When the (110) surface of HfTi3N4 (space group P4/mmm) (4.3 Å film) is calculated with PBE, the surface energy per unit area is 1.32 J/m².